Simulation summary

| crystal | symmetry | system | theory | remark | result |
|---|---|---|---|---|---|
| SrLaAgIn | F-43m | (110) surface, 5.5 Å film | vdW-DF | - | computed VBM–CBM gap 0.00 eV |
| Hf3Ta4NbC8 | P2/m | Bi substituting for Ta (site 1 of 3), 1 in 8 | r2SCAN meta-GGA | - | density of states within about 0.4 eV of the Fermi energy 0.233 states/eV per atom |
| Ba2Pt3ZnSi4 | P-4m2 | neutral Si interstitial, 30-atom cell, from the pure elements | GAM | doubtful: it includes the strain energy of another functional's geometry | energy of formation 1.42 eV |
| Al3RuSc3Sn2 | P-62m | Hf replacing Sc (Hf_Sc), 1 out of 9 | HSE06 hybrid DFT | - | density of states within about 0.4 eV of the Fermi energy 0.207 states/eV per atom |
| CuGaPt2 | I4/mmm | (100) slab, 9.9 Å thick film | r2SCAN+SOC | doubtful | density of states within about 0.2 eV of the Fermi energy 0.383 states/eV per atom |
| AlGaHgSe2Te2 | P1 | - | DFT (PBEsol) | - | bulk elastic modulus 32 GPa |
| Cd3STe2 | P1 | Sb replacing Te (Sb_Te) (site 2 of 4), 1 out of 8 | r2SCAN meta-GGA | - | ΔE_sub 1.68 eV |
| Cd2ZnS3 | Pmn21 | (010) surface, 12.1 Å film | HSE06 hybrid DFT | - | computed VBM–CBM gap 2.66 eV |